First-principles data

Ag2Ga2STe3 [C2, #5], neutral V_Ga, 32-atom simulation cell, with respect to the elemental phases
functional: OFR2
remark: doubtful: it includes the strain energy of another functional's geometry
formation energy: 2.8 eV

AlBaCuZn [R3m, #160], neutral V_Cu, 32-atom simulation cell, with respect to the elemental phases
functional: PBEsol
formation energy: 0.8 eV

NbVW2 [F-43m], neutral Nb-on-W antisite (next to 4 V and 4 W), 32-atom cell, from the pure elements
functional: LAK
remark: doubtful: it includes the strain energy of another functional's geometry
formation energy: 0.5 eV

As2W [C2/m, #12], neutral W_As (8-fold site), 36-atom host supercell, As-rich regime
functional: SevenNet-l3i5 (machine-learned potential)
formation energy: 2.0 eV